DFT results

* CdGe<sub>2</sub>SiS<sub>5</sub> (space group Cm): PET-OMat-S (machine-learned potential) volume 22 Å³/atom
* Fe3AlB (space group Pm-3m): LDA net moment 0.7 μB/atom
* In<sub>2</sub>NAs (space group P-4m2), on the lattice of In2NP: PET-OMAD-S (machine-learned potential) shear modulus (Hill average) 29.33 GPa, Young's modulus (Hill average) 80.59 GPa, elastic constant C11 170.8 GPa, elastic constant C12 60.69 GPa, elastic constant C13 90.44 GPa, elastic constant C33 134.4 GPa
* Ir<sub>3</sub>V (space group Pm-3m): SCAN energy of formation -0.7 eV/atom